First-principles data

| crystal | symmetry | system | theory | energy difference ΔE with respect to the unstrained lattice [meV per atom] | tangential stress [GPa] |
|---|---|---|---|---|---|
| ordered In0.5Ga0.5N | P-4m2, no. 115 | under +1.8% shear between [110] and [001] | GFN1-xTB (tight binding) | 0.772 | 0.911 |